First-principles data

[transition-state theory on optB88-vdW//r2SCAN+rVV10] amorphous Al2O3 with 7.2 OH per 100 Å² of surface, dicarbonyl(cyclopentadienyl)(ethyl)ruthenium adsorbed, supercell area of 1.11 nm² (remark: not checked against measurements; includes a surface proton's move; one patch of a glass that a learned potential made; the slab has a lower form): Arrhenius activation energy of molecular desorption at 250 °C = 0.93 eV, log10(k_des/s⁻¹) for molecular desorption at 150 °C = 7.3, log10(k_des/s⁻¹) for molecular desorption at 250 °C = 9.5, log10(k_des/s⁻¹) for molecular desorption at 350 °C = 10.9, log10(k_des/s⁻¹) for molecular desorption at 450 °C = 11.9
[transition-state theory on rev-vdW-DF2//r2SCAN+rVV10] bare Ru(0001), MoCl5 adsorbed on a full inhibitor layer of (dimethylamino)trimethylsilane (bound by SiMe3(NMe2) → SiC5H14N* + ½ H2; 1.9 per nm²), less one molecule per cell,, 1.57 nm² cell (remark: not checked against measurements; with estimated vibrations): Arrhenius activation energy of molecular desorption at 400 °C = 5.30 eV, log10(k_des/s⁻¹) for molecular desorption at 250 °C = -32.5, log10(k_des/s⁻¹) for molecular desorption at 400 °C = -21.1, log10(k_des/s⁻¹) for molecular desorption at 550 °C = -13.9
[transition-state theory on r2SCAN+rVV10] methylated amorphous SiO2 with 2.8 Si-CH3/nm² and 1.4 OH/nm² (model of SiOCH), bis(ethylcyclopentadienyl)ruthenium adsorbed on a full inhibitor layer of butylphosphonic acid (bound by BuPO3H2 + OH* → PC4H10O3* + H2O; 0.7 per nm²), supercell area of 1.45 nm² (remark: not checked against measurements; one patch of a glass that a learned potential made; the slab may have a lower form; with estimated vibrations): Arrhenius activation energy of molecular desorption at 250 °C = 0.79 eV, log10 of the desorption prefactor of the molecularly adsorbed species in s⁻¹ at 250 °C = 18.2, log10(k_des/s⁻¹) for molecular desorption at 150 °C = 8.9, log10(k_des/s⁻¹) for molecular desorption at 250 °C = 10.7, log10(k_des/s⁻¹) for molecular desorption at 350 °C = 11.9
[transition-state theory on rev-vdW-DF2//r2SCAN+rVV10] TiN(100) (clean surface), TiCl4 adsorbed on a full inhibitor layer of bis(dimethylamino)dimethylsilane (bound by SiMe2(NMe2)2 → SiC4H12N* + C2H6N*; 1.1 per nm²), supercell area of 1.78 nm² (remark: not checked against measurements; with estimated vibrations): Arrhenius activation energy of molecular desorption at 250 °C = 2.46 eV, log10(k_des/s⁻¹) for molecular desorption at 150 °C = -11.1, log10(k_des/s⁻¹) for molecular desorption at 250 °C = -5.5, log10(k_des/s⁻¹) for molecular desorption at 350 °C = -1.7